With RPBE//r²SCAN+rVV10, we obtain for the removal of one surface atom as AlF3(g) on initially bare α-Al2O3(1-102), after adsorbing 4.1 HF per nm² (1.22 nm² cell) (remark: not checked against measurements; an upper bound) a removal energy (at the easiest site found, with any ligands taken from the surface) of 4.86 eV. Calculations on the removal of one surface atom as IrO2(g) on bare Ir(100) following oxygen adsorption, 10.2 × 10¹⁴ cm⁻² O added (1.18 nm² surface cell) with RPBE//r²SCAN+rVV10 (remark: not checked against measurements; a rebuilt layer, which a real surface needn't reach; an upper bound) yield a removal energy (at the easiest site found, with any ligands taken from the surface) of 2.90 eV. With RPBE//r²SCAN+rVV10, we obtain for the removal of one surface atom as LaF3(g) on rearranged form of fluorinated hexagonal La2O3(0001), with F, after replacing 2.5 O per nm² by 2 F each (1.20 nm² cell) (remark: not checked against measurements; a rebuilt layer, which a real surface needn't reach; an upper bound) a removal energy (at the easiest site found, with any ligands taken from the surface) of 1.62 eV. With rev-vdW-DF2//r²SCAN+rVV10, we obtain for the removal of one surface atom as RuF2(g) on bare Ru(10-10) following fluorine adsorption, 26.2 × 10¹⁴ cm⁻² F added (0.92 nm² surface cell) (remark: not checked against measurements; a rebuilt layer, which a real surface needn't reach; an upper bound; its electronic state is in doubt) a removal energy (at the easiest site found, with any ligands taken from the surface) of 3.85 eV. Calculations on the removal of one surface atom as H2O(g) on α-quartz SiO2(10-10) with 7.6 vicinal silanols per nm², after adsorbing 3.1 HCl per nm² (1.31 nm² surface cell) with rev-vdW-DF2//r²SCAN+rVV10 (remark: not checked against measurements; an upper bound) yield a removal energy (at the easiest site found, with any ligands taken from the surface) of 0.93 eV. With r²SCAN+rVV10, we obtain for the removal of one surface atom as AsO(g) on O-covered GaAs(110) at a coverage of 17.7 O atoms/nm², starting from the clean surface (1.35 nm² surface cell) (remark: not checked against measurements; a rebuilt layer, which a real surface needn't reach; an upper bound) a removal energy (at the easiest site found, with any ligands taken from the surface) of 4.00 eV. With RPBE//r²SCAN+rVV10, we obtain for the removal of one surface atom as RhCl3(g) on bare Rh(111) following chlorine adsorption, 16.1 × 10¹⁴ cm⁻² Cl added (0.75 nm² surface cell) (remark: not checked against measurements; a rebuilt layer, which a real surface needn't reach; an upper bound; r2SCAN+rVV10's magnetism here may be an artefact) a removal energy (at the easiest site found, with any ligands taken from the surface) of 1.34 eV. With RPBE//r²SCAN+rVV10, we obtain for the removal of one surface atom as SiO(g) on Si₀.₅Ge₀.₅(100)-(2×1) precovered with 1 ML H (one per dimer atom), after adsorptive uptake of 19.6 O/nm² (1.23 nm² surface cell) (remark: not checked against measurements; a rebuilt layer, which a real surface needn't reach; an upper bound; one random arrangement of the alloy) a removal energy (at the easiest site found, with any ligands taken from the surface) of 3.83 eV. Calculations on the removal of one surface atom as H2O(g) on initially uncovered monoclinic-phase WO₃ (001) facet following adsorption of 1.8 HBr per square nanometre (1.08 nm² surface cell) with RPBE//r²SCAN+rVV10 (remark: not checked against measurements; an upper bound) yield a removal energy (at the easiest site found, with any ligands taken from the surface) of 0.50 eV. With RPBE//r²SCAN+rVV10, we obtain for the removal of one surface atom as GaCl3(g) on GaN (0001) face bearing H₂O on one in four first-layer Ga atoms and OH on all the others, once it has adsorbed 5.7 HCl/nm² (1.05 nm² surface cell) (remark: not checked against measurements; a rebuilt layer, which a real surface needn't reach; an upper bound; the polar slab has an unscreened field; the starting surface has a lower form) a removal energy (at the easiest site found, with any ligands taken from the surface) of 1.36 eV. With RPBE//r²SCAN+rVV10, we obtain for the removal of one surface atom as W(g) on bare W(110) following bromine adsorption, 1.2 × 10¹⁴ cm⁻² Br added (0.85 nm² surface cell) (remark: not checked against measurements; an upper bound) a removal energy (at the easiest site found, with any ligands taken from the surface) of 9.01 eV. With RPBE//r²SCAN+rVV10, we obtain for the removal of one surface atom as GeCl(g) on Ge(100)-(2×1):Cl (one Cl per dimer atom) with 6.3 O per nm² adsorbed (1.28 nm² surface cell) (remark: not checked against measurements; a rebuilt layer, which a real surface needn't reach; an upper bound) a removal energy (at the easiest site found, with any ligands taken from the surface) of 2.34 eV. Calculations on the removal of one surface atom as CCl2(g) on initially bare diamond(100), with symmetric dimers (2×1), after adsorbing 4.0 HCl per nm² (1.01 nm² surface cell) with HSE06//r²SCAN+rVV10 (remark: not checked against measurements; an upper bound; r2SCAN+rVV10's magnetism here may be an artefact) yield a removal energy (at the easiest site found, with any ligands taken from the surface) of 9.27 eV. Calculations on the removal of one surface atom as SiS(g) on initially bare 4H-SiC(11-20), after adsorbing 0.9 S per nm² (1.07 nm² cell) with HSE06//r²SCAN+rVV10 (remark: not checked against measurements; an upper bound) yield a removal energy (at the easiest site found, with any ligands taken from the surface) of 5.07 eV. With RPBE//r²SCAN+rVV10, we obtain for the removal of one surface atom as MoF6(g) on monolayer MoS₂ with F_S substitutions at a density of 8.6 nm⁻² (1.40 nm² surface cell) (remark: not checked against measurements; a rebuilt layer, which a real surface needn't reach; an upper bound) a removal energy (at the easiest site found, with any ligands taken from the surface) of 6.76 eV. With RPBE//r²SCAN+rVV10, we obtain for the removal of one surface atom as V(g) on initially bare VN(100) after substitution of 3.0 N per nm², each by 3 Cl (0.67 nm² surface cell) (remark: not checked against measurements; a rebuilt layer, which a real surface needn't reach; an upper bound; its electronic state is in doubt) a removal energy (at the easiest site found, with any ligands taken from the surface) of 5.39 eV. With RPBE//r²SCAN+rVV10, we obtain for the removal of one surface atom as NiO(g) on NiSi(010) (Pnma, b < a and b < c) with 28.3 O atoms per nm² adsorbed on the clean surface (1.13 nm² surface cell) (remark: not checked against measurements; a rebuilt layer, which a real surface needn't reach; an upper bound; r2SCAN+rVV10's magnetism here may be an artefact; the starting surface has a lower form) a removal energy (at the easiest site found, with any ligands taken from the surface) of 6.40 eV. With rev-vdW-DF2//r²SCAN+rVV10, we obtain for the removal of one surface atom as Ag(g) on initially bare Ag(111), after adsorbing 3.5 Br per nm² (0.86 nm² cell) (remark: not checked against measurements; an upper bound) a removal energy (at the easiest site found, with any ligands taken from the surface) of 3.10 eV. Calculations on the removal of one surface atom as TaCl5(g) on initially bare Ta(110), after adsorbing 6.5 Cl per nm² (0.92 nm² cell) with rev-vdW-DF2//r²SCAN+rVV10 (remark: not checked against measurements; an upper bound) yield a removal energy (at the easiest site found, with any ligands taken from the surface) of 9.56 eV. Calculations on the removal of one surface atom as H2O(g) on initially bare amorphous InGaZnO4, after adsorbing 7.7 HCl per nm² (1.16 nm² cell) with RPBE//r²SCAN+rVV10 (remark: not checked against measurements; a rebuilt layer, which a real surface needn't reach; an upper bound; one patch of a glass that a learned potential made) yield a removal energy (at the easiest site found, with any ligands taken from the surface) of 0.64 eV. Calculations on the removal of one surface atom as NF3(g) on initially bare ZrN(100) after substitution of 1.2 N per nm², each by 3 F (0.84 nm² surface cell) with r²SCAN+rVV10 (remark: not checked against measurements; an upper bound) yield a removal energy (at the easiest site found, with any ligands taken from the surface) of 17.64 eV. Calculations on the removal of one surface atom as Nb(g) on bare Nb(110) following hydrogen adsorption, 4.3 × 10¹⁴ cm⁻² H added (0.92 nm² surface cell) with r²SCAN+rVV10 (remark: not checked against measurements; an upper bound) yield a removal energy (at the easiest site found, with any ligands taken from the surface) of 8.10 eV. With r²SCAN+rVV10, we obtain for the removal of one surface atom as AuCl(g) on bare Au(111) following chlorine adsorption, 4.6 × 10¹⁴ cm⁻² Cl added (0.87 nm² surface cell) (remark: not checked against measurements; an upper bound) a removal energy (at the easiest site found, with any ligands taken from the surface) of 3.68 eV. With RPBE//r²SCAN+rVV10, we obtain for the removal of one surface atom as TiBr3(g) on rearranged form of bare C54-TiSi2(001), after adsorbing 11.5 Br per nm² (1.57 nm² cell) (remark: not checked against measurements; a rebuilt layer, which a real surface needn't reach; an upper bound) a removal energy (at the easiest site found, with any ligands taken from the surface) of 0.56 eV.